hexagonal Hf2TiB6 [P6/mmm] by r²SCAN => density 9.19 g/cm³, energy above competing phases 11 meV/atom, cohesive energy 7.14 eV/atom, states at Fermi level 0.11 per eV per atom
trigonal Cu3Zn2Ga [P-3m1] by r²SCAN => density 8.57 g/cm³, energy above competing phases 22 meV/atom, cohesive energy 3.01 eV/atom, states at Fermi level 0.20 per eV per atom
tetragonal Hf2O [P42/mnm] by r²SCAN => density 13.39 g/cm³, cohesive energy 6.98 eV/atom, states at Fermi level 0.374 per eV per atom
cubic ZrZn3 [Pm-3m] by GGA-PBEsol => density 7.44 g/cm³, energy above competing phases 39 meV/atom, states at Fermi level 0.66 per eV per atom
RhTe2 [Pa-3] by optB88-vdW => density 8.45 g/cm³, energy above competing phases 24 meV/atom, states at Fermi level 0.73 per eV per atom; vs lab value: density = 8.84 g/cm³ (pyrite, polycrystal)
monoclinic Cu3AgP8 [P21/c] by GGA-PBEsol => density 4.66 g/cm³, energy above competing phases 11 meV/atom
monoclinic YBiFe6(BO3)8 [P2] by r²SCAN+U => density 4.55 g/cm³, energy above competing phases 15 meV/atom
monoclinic CsTl2LaSeS2 [P21/m] by r²SCAN+rVV10 => density 5.61 g/cm³, cohesive energy 4.05 eV/atom
cubic MgSc3S4 [Pm-3m] by r²SCAN => density 3.37 g/cm³, energy above competing phases 67 meV/atom, cohesive energy 5.15 eV/atom, states at Fermi level 0.44 per eV per atom
Heusler ScNi2Sn by r²SCAN => density 7.80 g/cm³, energy above competing phases 6 meV/atom, cohesive energy 4.65 eV/atom, states at Fermi level 0.57 per eV per atom
orthorhombic TiBeSi [Pnma] by r²SCAN => density 3.84 g/cm³, energy above competing phases -37 meV/atom, cohesive energy 4.97 eV/atom, states at Fermi level 0.28 per eV per atom
chalcopyrite CaGeN2 by r²SCAN => density 4.45 g/cm³, energy above competing phases 7 meV/atom, cohesive energy 4.68 eV/atom
triclinic Fr2Si4O9 [P-1] by r²SCAN => density 4.14 g/cm³, energy above competing phases -14 meV/atom
CaNd2YSc4Te8 [C2/m], no spin by r²SCAN => density 5.93 g/cm³, states at Fermi level 0.673 per eV per atom
tetragonal ScRh2In [I4/mmm] by r²SCAN => density 9.28 g/cm³, energy above competing phases 25 meV/atom, cohesive energy 5.23 eV/atom, states at Fermi level 0.27 per eV per atom
Sr3Pb2Ti6SnO18 [Amm2] by r²SCAN => density 5.82 g/cm³, energy above competing phases 23 meV/atom, cohesive energy 6.10 eV/atom
hexagonal ReO3 [P6/mmm] by r²SCAN => density 6.74 g/cm³, energy above competing phases 69 meV/atom, cohesive energy 5.65 eV/atom, states at Fermi level 0.47 per eV per atom; vs lab value: ReO3 (cubic, Pm-3m): density = 7.424 g/cm³ (293 K, X-ray density)
monoclinic Bi(IO3)(SO4) [P21/c] by r²SCAN+rVV10 => density 6.00 g/cm³, energy above competing phases 17 meV/atom, cohesive energy 3.82 eV/atom
monoclinic La3Ti2Ge4N11 [Pc] by r²SCAN => density 5.44 g/cm³, energy above competing phases 22 meV/atom, cohesive energy 5.48 eV/atom
hexagonal PrCu2Al3 [P6/mmm] by GGA-PBEsol => density 5.69 g/cm³, states at Fermi level 0.31 per eV per atom
triclinic K4CuIn5Se10 [P-1] by r²SCAN+rVV10 => density 4.68 g/cm³, energy above competing phases 40 meV/atom, cohesive energy 3.36 eV/atom
orthorhombic LiCrO2 [Pnma] by r²SCAN => density 4.47 g/cm³, energy above competing phases 30 meV/atom, cohesive energy 5.09 eV/atom
Sr2Rh5B4 [Fmmm] by r²SCAN => density 7.76 g/cm³, energy above competing phases 1 meV/atom, cohesive energy 5.69 eV/atom, states at Fermi level 0.41 per eV per atom
rhombohedral Li2SrMgF6 [R3] by r²SCAN => density 3.53 g/cm³, energy above competing phases 83 meV/atom, cohesive energy 4.80 eV/atom
Ba2AuP [Fm-3m] by r²SCAN+rVV10 => density 6.97 g/cm³, energy above competing phases 33 meV/atom, cohesive energy 4.01 eV/atom
CdZn2I6 [Fdd2] by r²SCAN+rVV10 => density 4.42 g/cm³, energy above competing phases 25 meV/atom, cohesive energy 2.15 eV/atom
trigonal ZnSi3As2 [P-3m1] by r²SCAN+rVV10 => density 3.93 g/cm³, energy above competing phases 153 meV/atom, cohesive energy 3.73 eV/atom, states at Fermi level 0.06 per eV per atom
cubic LiAlC [F-43m] by r²SCAN => density 2.60 g/cm³, energy above competing phases 30 meV/atom, cohesive energy 4.46 eV/atom
cubic Zr(SeO3)2 [Pa-3] by r²SCAN+rVV10 => density 3.64 g/cm³, energy above competing phases 24 meV/atom, cohesive energy 4.96 eV/atom; vs lab value: Zr(SeO3)2 (phase not stated): density = 4.3 g/cm³
tetragonal BaNd2PdO5 [P4/mbm] by r²SCAN => density 7.51 g/cm³, energy above competing phases -36 meV/atom
monoclinic YTa2O5N [Pc] by r²SCAN => density 8.20 g/cm³, cohesive energy 7.39 eV/atom
tetragonal CsTlCu2O2 [P-4m2] by r²SCAN+U => density 6.17 g/cm³, energy above competing phases 35 meV/atom